- Co1 Mn1 Ni1 Ru1 in Pmmm: WC total magnetic moment per atom 0.60 Bohr magnetons per atom
- Cl1 Mn2 P1 in R-3m, external pressure of 6 GPa: r2SCAN meta-GGA total magnetic moment per atom 0.00 Bohr magnetons per atom
- Hf1 Se4 V1 in P-3m1, (0001) biaxial strain, ε∥ = +2%, ε⊥ = 0: PBE+D3(BJ) total magnetic moment per atom 0.18 Bohr magnetons per atom
- S5 Ta1 V1 in I4mm, using the TaNbS5 cell parameters: DFT-LDA total magnetic moment per atom 0.00 Bohr magnetons per atom
- Cd1 Mn2 Te4 Zn1 in R3m, +1.6% strain along the [11-20] axis, no transverse cell relaxation: DFT (PBE) total magnetic moment per atom 1.25 Bohr magnetons per atom
- Co3 Fe3 Ga2 Rh2 in P4mm: RPBE total magnetic moment per atom 1.44 Bohr magnetons per atom
- Se2 V1, two-dimensional (2D) nanosheet: HSEsol total magnetic moment per atom 0.33 Bohr magnetons per atom
- Pt3 S8 V1 in P2/m, using the VPt3Se8 cell parameters: DFT-LDA total magnetic moment per atom 0.11 Bohr magnetons per atom